DFT results

Within PBEsol, LiLa2AuO2Te2 (space group P-4m2) is found to have a volume per atom of 20.9 Å^3/atom.